titanium chromium chloride TiCrCl$_6$ [C2] by rev-vdW-DF2 → unit cell dimension a 6.091 Å, lattice constant b 10.54 Å, cell length c 6.097 Å, crystallographic density D$_x$ 2.809 g/cm3, ⟨d$_{NN}$⟩ 2.369 Å, lattice angle β of the conventional cell 109.2 deg
magnesium cadmium zinc telluride Mg$_2$CdZn$_3$Te$_6$ [P3m1] by GGA-PBEsol → unit cell dimension a 4.419 Å, cell length c 21.83 Å